First-principles data

* a-InGaZnO4 cooled at a rate of 3 × 10¹² K/s, O atom (bonded to 2 In and 2 Zn; 3.09 Å from the defect) at an O vacancy holding one H (charge -1; as H on metal; the missing O was bonded to 2 In and 1 Ga; nearest metals Ga at 1.5 Å, In at 1.8 Å, In at 2.3 Å, Zn at 3.1 Å and Zn at 3.2 Å): LAK on r2SCAN geometries (remark: such values missed their lab check; a learned potential made the glass; it may ionize in a larger cell; metals trap two of the electrons, and in HSE06 such forms are almost never as stable as charge +1) ¹⁷O QCC (C_Q) 2.24 MHz
* amorphous In-Ga-Zn-O (In:Ga:Zn = 3:2:1), O atom (bonded to 2 In and 1 Ga; 2.63 Å from the defect) at interstitial H (charge -1; as H on metal; nearest metals Ga at 1.6 Å, In at 2.5 Å, In at 2.7 Å, Ga at 3.2 Å and Ga at 3.3 Å): r2SCAN (remark: such values missed their lab check; a learned potential made the glass; usually not the lowest form at this charge; includes a lasting rearrangement of the glass) ¹⁷O QCC (C_Q) 6.53 MHz, asymmetry ηQ of the quadrupole coupling tensor 0.30
* a-Ga2O3, O atom (bonded to 3 Ga at 1.87 to 1.95 Å) (the 2nd highest in coupling of 3 such), quenched structure 1, no defects: HSE06 on r2SCAN geometries (remark: such values missed their lab check; a learned potential made the glass) ¹⁷O QCC (C_Q) 6.41 MHz
* amorphous In-Zn oxide (In:Zn = 1:3), O atom (bonded to 1 In and 3 Zn; 3.65 Å from the defect) at interstitial H (charge -1; as a hydroxyl; nearest metals Zn at 2.3 Å, Zn at 2.3 Å, Zn at 2.4 Å, Zn at 2.5 Å and Zn at 2.7 Å): HSE06 on r2SCAN geometries (remark: such values missed their lab check; a learned potential made the glass; it may ionize in a larger cell; metals trap two of the electrons, and in HSE06 such forms are almost never as stable as charge +1; includes a lasting rearrangement of the glass; the sign means little, as η is near 1) ¹⁷O QCC (C_Q) -1.74 MHz
* amorphous In-Ga-Zn oxide (In:Ga:Zn = 10:1:1), O atom (bonded to 3 In; to 3 In and 1 Zn without the defect; 2.15 Å from the defect) at an O vacancy holding one H (charge -1; as H on metal; the missing O was bonded to 3 In and 1 Zn; nearest metals In at 1.7 Å, In at 2.0 Å, In at 2.3 Å, In at 3.5 Å and In at 3.9 Å): LAK on r2SCAN geometries (remark: such values missed their lab check; a learned potential made the glass; it may ionize in a larger cell; metals trap two of the electrons, and in HSE06 such forms are almost never as stable as charge +1) ¹⁷O QCC (C_Q) 4.50 MHz
* amorphous In-Ga-Zn-O (In:Ga:Zn = 2:1:1), O atom (bonded to 3 In and 1 Zn; 3.78 Å from the defect) at an O vacancy (charge +2; the missing O was bonded to 4 In; nearest metals In at 2.1 Å, In at 2.2 Å, In at 2.6 Å, In at 2.9 Å and In at 3.5 Å): HSE06 on r2SCAN geometries (remark: such values missed their lab check; a learned potential made the glass) ¹⁷O QCC (C_Q) -3.30 MHz
* amorphous In-Ga-Zn-O (In:Ga:Zn = 4:1:1), O atom (bonded to 3 In; 3.71 Å from the defect) at an O vacancy holding one H (charge -1; as H on metal; the missing O was bonded to 1 In and 2 Ga; nearest metals Zn at 1.7 Å, In at 1.8 Å, In at 2.3 Å, In at 2.4 Å and Ga at 3.5 Å): r2SCAN (remark: such values missed their lab check; a learned potential made the glass; metals trap two of the electrons, and in HSE06 such forms are almost never as stable as charge +1) ¹⁷O QCC (C_Q) 5.42 MHz, asymmetry ηQ of the quadrupole coupling tensor 0.52
* amorphous In-Ga-Zn-O (In:Ga:Zn = 1:2:1), O atom (bonded to 2 Ga and 1 Zn; to 1 In, 2 Ga and 1 Zn without the defect; 1.89 Å from the defect) at an O vacancy (charge +2; the missing O was bonded to 2 Ga and 1 Zn; nearest metals Zn at 2.2 Å, Ga at 2.3 Å, Ga at 2.3 Å, Ga at 3.0 Å and Ga at 3.2 Å): r2SCAN (remark: such values missed their lab check; a learned potential made the glass) ¹⁷O QCC (C_Q) 4.21 MHz, asymmetry ηQ of the quadrupole coupling tensor 0.42
* amorphous In-Ga-Zn oxide (In:Ga:Zn = 2:1:2), O atom (bonded to 2 In and 1 Ga; 3.33 Å from the defect) at an O vacancy (charge +2; the missing O was bonded to 3 In; nearest metals In at 2.5 Å, In at 2.5 Å, In at 2.5 Å, In at 3.3 Å and Zn at 3.4 Å): LAK on r2SCAN geometries (remark: such values missed their lab check; a learned potential made the glass; includes a lasting rearrangement of the glass) ¹⁷O QCC (C_Q) 2.60 MHz
* amorphous In-Ga-Zn-O (In:Ga:Zn = 2:2:1), O atom (bonded to 2 In, 1 Ga and 1 Zn; 3.03 Å from the defect) at interstitial H (charge +1; as a hydroxyl; nearest metals Ga at 2.3 Å, Ga at 2.5 Å, Ga at 2.6 Å, In at 2.7 Å and In at 3.5 Å): LAK on r2SCAN geometries (remark: such values missed their lab check; a learned potential made the glass; includes a lasting rearrangement of the glass) ¹⁷O QCC (C_Q) -3.16 MHz
* amorphous In-Ga-Zn-O (In:Ga:Zn = 1:3:6), O atom (bonded to 1 Ga and 3 Zn; 2.96 Å from the defect) at an O vacancy holding one H (charge -1; as H on metal; the missing O was bonded to 1 In, 1 Ga and 1 Zn; nearest metals Ga at 2.1 Å, Zn at 2.3 Å, Zn at 3.1 Å, In at 3.4 Å and Zn at 3.5 Å): LAK on r2SCAN geometries (remark: such values missed their lab check; a learned potential made the glass; it may ionize in a larger cell; metals trap two of the electrons, and in HSE06 such forms are almost never as stable as charge +1) ¹⁷O QCC (C_Q) -1.56 MHz
* amorphous In-Ga-Zn oxide (In:Ga:Zn = 1:1:2), O atom (bonded to 1 In, 1 Ga and 1 Zn at 1.81 to 2.22 Å), defect-free, quenched sample 1: r2SCAN with semicore states (remark: such values missed their lab check; a learned potential made the glass) ¹⁷O QCC (C_Q) 4.50 MHz
* amorphous indium zinc oxide with an atomic In:Zn ratio of 1:2, O atom (bonded to 3 In and 1 Zn; 2.37 Å from the defect) at an O vacancy holding two H (charge 0; as two H on metals; the missing O was bonded to 4 In; nearest metals In at 2.3 Å, In at 2.6 Å, In at 2.6 Å, In at 2.8 Å and Zn at 3.0 Å): HSE06 on r2SCAN geometries (remark: such values missed their lab check; a learned potential made the glass) ¹⁷O QCC (C_Q) 3.21 MHz
* amorphous In-Ga-Zn-O (In:Ga:Zn = 5:1:6), O atom (bonded to 4 In at 2.14 to 2.30 Å), quenched structure 3, no defects: LAK on r2SCAN geometries (remark: such values missed their lab check; a learned potential made the glass) ¹⁷O QCC (C_Q) 2.78 MHz
* amorphous In-Ga-Zn-O (In:Ga:Zn = 4:2:3), O atom (bonded to 2 In, 1 Ga and 1 Zn at 1.94 to 2.20 Å), quenched structure 3, no defects: HSE06 on r2SCAN geometries (remark: such values missed their lab check; a learned potential made the glass) ¹⁷O QCC (C_Q) -3.28 MHz
* amorphous In-Ga-Zn oxide (In:Ga:Zn = 2:3:1), O atom (bonded to 1 In and 2 Ga; 2.55 Å from the defect) at interstitial H (charge +1; as a hydroxyl; nearest metals Ga at 2.6 Å, In at 2.6 Å, Ga at 2.7 Å, In at 2.8 Å and In at 3.0 Å): LAK on r2SCAN geometries (remark: such values missed their lab check; a learned potential made the glass) ¹⁷O QCC (C_Q) 4.16 MHz